First-principles data

Sn2TaSe4Te2 in C2/m by BEEF-vdW -> formation enthalpy -0.3 eV atom⁻¹